| Crystal | Method | net atomic charge of Ti in the first product by Hirshfeld partitioning [e] | new H-H bond length (product 2) [Å] | Mayer bond order between the two newly bonded H atoms of the second product |
|---|---|---|---|---|
| gas-phase abstraction Ti(CH3CH(CH3)O)4 + H → Ti(CH3CH(CH3)O)3(CH3C(CH3)O) + H2 | ωB97X-D3(BJ) | 0.59 | 0.76 | 1.00 |